| formula | symmetry | system | method | result | experimental value |
|---|---|---|---|---|---|
| alpha-Ta5Si3 | I4/mcm | +1.6% biaxial strain in the (001) plane | r2SCAN | DOS near EF (about ±0.4 eV) 0.355 states/eV per atom; ΔE vs. the undeformed cell 10.88 meV/atom; average in-plane stress (σxx + σyy)/2 (tensile > 0) 6.745 GPa | - |
| hcp Al | P6_3/mmc, #194 | - | PBE | elastic constant C13 49.82 GPa; elastic constant C33 114.9 GPa; elastic constant C44 12.27 GPa; Voigt-Reuss-Hill Poisson ratio ν_VRH 0.369; longitudinal wave speed cL in a polycrystal 6.239 km s⁻¹; polycrystalline transverse sound velocity 2.845 km s⁻¹ | Al (Fm-3m): longitudinal speed of sound = 6420 m/s (298 K, rolled), transverse speed of sound = 3.04 km/s (298 K); Al (phase not stated): Poisson's ratio = 0.35 (298 K, approximate, includes dilute alloys) |
| PbSnTe2 | R-3m, #166 | - | PBE | min. optical phonon freq. at Γ (imag. as negative) -28.25 cm-1 | - |
| Li3Ag3PAs | P3m1, #156 | - | PBE | DOS near EF (about ±0.2 eV) 0.041 states/eV per atom | - |